CsBiSSe (#160), -1.6% (0001) biaxial strain
functional: r2SCAN+SOC
remark: doubtful
hole effective mass (harmonic mean over directions): 0.756 mₑ

Sn2GeZnSe4 (Pm)
functional: rVV10
formation energy per atom: -0.4 eV per atom

Y3NiAl3Ge2 (#189)
functional: r2SCAN-L
DOS within ~0.2 eV of EF: 0.499 states/eV per atom

Sr4AuZn3 (Pmm2), -2% biaxial strain in the (001) plane
functional: vdW-DF-C09
volume: 28 Å3/atom

tungsten dioxide (WO2) (#225)
functional: TM
remark: doubtful: it includes the strain energy of another functional's geometry
formation energy per atom: -1.4 eV per atom
experimental value: WO2 (P21/c): formation enthalpy = -562.8 kJ/mol

trirutile-type lithium hexafluorotitanate, ε_biax = +2.4% in the (100) plane, all other strains zero
functional: r²SCAN
hole effective mass (harmonic mean over directions): 3.831 mₑ
E(ε) − E(0): 3.561 meV/atom
mean biaxial stress (tension positive): 2.994 GPa

Ba4Zn3Al (#25)
functional: PET-OMAD-S (machine-learned potential)
polycrystalline shear modulus in the Voigt-Reuss-Hill approximation: 9.61 GPa
VRH-averaged elastic modulus E: 25.13 GPa
Poisson's ratio (Hill): 0.308
longitudinal wave velocity of the polycrystalline aggregate: 2.707 km/s
polycrystalline shear wave velocity: 1.426 km/s
Debye characteristic temperature from elastic data: 146.6 K

YNbSe4 (C2/c)
functional: r²SCAN
formation energy per atom: -1.3 eV per atom

arsenic pentachloride (AsCl5) (#194)
functional: r²SCAN
remark: doubtful
hole effective mass (harmonic mean over directions): 4.393 mₑ

Sb2Ga2S5Se (#5)
functional: B1WC
calculated Eg: 2.0 eV

TiPtO4 (#10)
functional: SCAN+rVV10
formation energy per atom: -2.1 eV per atom

FeCo4Zn (C2/m)
functional: r²SCAN
magnetic moment: 1.6 μ_B/atom

Al2Nb2C3 (#12)
functional: PET-MAD-S 1.6 (machine-learned potential)
volume: 12 Å3/atom

In2Ga5P5Sb2 (#160)
functional: r²SCAN
D_calc: 4.792 g/cm³
nearest-neighbor distance averaged over all atoms: 2.435 Å
lattice constant a: 4.087 Å
unit-cell edge length c: 70.20 Å
P-site bond length averaged over the 4 nearest neighbours: 2.466 Å

NiZn2Al (#194)
functional: r²SCAN
DOS within ~0.2 eV of EF: 0.240 states/eV per atom

MnFe5PtCo (#38), under 7.5 GPa
functional: PBEsol+SOC
magnetic moment: 2.2 μ_B/atom